First-principles data

| Compound | Symmetry | System | Functional | Remark | Defect formation enthalpy ΔH_f [eV] |
|---|---|---|---|---|---|
| tetragonal ScHf2Pt2 intermetallic | P4/mbm | neutral Pt-site vacancy (V_{Pt}), relative to the pure elements, supercell of 30 atoms | DFT (PBEsol) | - | 3.37 |
| AgCu2BiF8 | I-4 | neutral Cu vacancy (site 1 of 2), 24-atom cell, from the pure elements | DFT (PBEsol) | doubtful: the cell isn't fully relaxed | 2.16 |
| triclinic Ta2Sn3SSe9 | P1 | neutral Se-site vacancy (V_{Se}) (site 9 of 9), relative to the pure elements, supercell of 30 atoms | r2SCAN meta-GGA | doubtful: it includes the strain energy of another functional's geometry | 1.41 |
| rhombohedral HgB2SnO6 | R-3 | neutral O-site vacancy (V_{O}), relative to the pure elements, supercell of 40 atoms | MACE-MPA-0 (machine-learned potential) | - | 4.88 |
| Nb3Pd2 | I4/mmm | neutral B interstitial, 25-atom cell, Pd-rich | SevenNet-l3i5 (machine-learned potential) | - | -0.04 |
| triclinic Hf3Ta2NbC6 (hafnium tantalum niobium carbide) | P-1 | neutral Nb-on-Hf antisite defect (Nb_{Hf}) (site 1 of 2), relative to the pure elements, supercell of 24 atoms | DFT (PBEsol) | - | 0.88 |
| BaOsTeO6 | P312 | neutral Li interstitial, 27-atom cell, from the pure elements | AM05 | doubtful: it includes the strain energy of another functional's geometry | -1.95 |
| rhombohedral YAuO2 (yttrium gold oxide) | R-3m | neutral interstitial Y (Y_{i}), relative to the pure elements, supercell of 28 atoms | r²SCAN+rVV10 | - | -2.20 |
| rhombohedral HfTaC2 (hafnium tantalum carbide) | R-3m | neutral H in an interstitial position (H_{i}), relative to the pure elements, supercell of 28 atoms | DFT (PBEsol) | - | 1.51 |
| NiAl7 | Fm-3m | neutral Al vacancy (next to 10 Al and 2 Ni), 64-atom cell, Al-rich | BEEF-vdW | - | 0.85 |
| rhombohedral ZrTi3CrC5 (zirconium titanium chromium carbide) | R3m | neutral Zr-on-Cr antisite defect (Zr_{Cr}), relative to the pure elements, supercell of 40 atoms | DFT (PBEsol) | - | -1.04 |
| triclinic Au4CuInSn6 intermetallic | P1 | neutral Sn-site vacancy (V_{Sn}) (next to 3 Au and 1 Cu), relative to the pure elements, supercell of 24 atoms | r²SCAN+SOC | doubtful: it includes the strain energy of another functional's geometry | 0.32 |
| monoclinic SrRuCuO5 (strontium ruthenium copper oxide) | C2/c | neutral Cu-site vacancy (V_{Cu}), relative to the pure elements, supercell of 32 atoms | PET-OMat-S (machine-learned potential) | - | 1.92 |
| trigonal CsLaPbF6 (cesium lanthanum lead fluoride) | P3 | neutral H in an interstitial position (H_{i}), relative to the pure elements, supercell of 27 atoms | DFT-LDA | doubtful | 1.86 |
| orthorhombic BaCaZnSb2 (barium calcium zinc antimonide) | Cmc21 | neutral Sb-site vacancy (V_{Sb}) (8-fold site), relative to the pure elements, supercell of 30 atoms | PET-OMAD-S (machine-learned potential) | - | 2.50 |
| triclinic InGa5Al2Sb8 (indium gallium aluminum antimonide) | P1 | neutral interstitial Ga (Ga_{i}), relative to the pure elements, supercell of 32 atoms | r²SCAN+SOC | doubtful: it includes the strain energy of another functional's geometry | 1.74 |